DFT results

Within PET-MAD-S 1.6 (machine-learned potential), CaMgNiGa2 in No. 123 is found to have a V/N of 19.8 Å3/atom. B1 yttrium nitride (-1.6% (110) biaxial strain) was studied in MACE-MPA-0+D3(BJ) (machine-learned potential), where its lowest zone-center optical phonon frequency (negative if imaginary) equals 229.6 cm-1. MnPt2Se6 in No. 12 (ferromagnetic (010) sheets with alternating magnetization) was studied in HSE, where its total magnetic moment per atom equals 0.00 μB per atom. Within r²SCAN, CaInVF6 in P312 is found to have a maximum local spin moment of 1.856 μ_B.